- monoclinic Ba₄P₂S (space group Cc, no. 9), (130) surface: r2SCAN+rVV10 (remark: may be polar) γ_surf 0.70 J/m²
- orthorhombic CoFe₂Nb₂Si (space group Cmcm, no. 63), (101) surface: r²SCAN γ_surf 2.61 J/m²
- cubic Ni₃Hf (space group Pm3̄m, no. 221), (110) surface, spin-unpolarized: r²SCAN γ_surf 2.54 J/m²
- monoclinic Bi₂Rh, (010) surface: r2SCAN+rVV10 γ_surf 1.02 J/m²